Simulation summary

[mBEEF] KMgTlF4 (I4mm): V/N = 16 Å3/atom